monoclinic HfO$_{2}$, selenium-on-oxygen substitution, charge +1, spin 1/2, on the O site with 3 Hf at a mean 2.08 Å, about C1 symmetry, nucleus: Hf with 6 O at 2.04 to 2.19 Å and 1 Se at 2.49 Å, 2.49 Å from the atom with the most spin | r2SCAN on HSE06 geometries (remark: this charge is never the stable one; the isotropic part lacks core polarization) | isotropic ¹⁷⁷Hf hyperfine coupling a -15.6 MHz | axial ¹⁷⁷Hf hyperfine coupling b (A∥ = a + 2b) -0.76 MHz